{"formula": "InZrHf", "sg": "P4/nmm", "case": "-1.2% biaxial strain in the (110) plane", "xc": "PET-OMat-S (machine-learned potential)", "atomic volume [Å³ per atom]": 23.0}
{"formula": "SrBa3", "sg": "P4/mmm", "xc": "WC", "atomic volume [Å³ per atom]": 51.9}
{"formula": "ZnCd2Mg2S5", "sg": "Imm2", "xc": "DFT-PBEsol", "atomic volume [Å³ per atom]": 22.7}
{"formula": "Be4Se3O", "sg": "P-43m", "case": "+2% uniaxial strain along [110]", "xc": "N12", "atomic volume [Å³ per atom]": 13.7}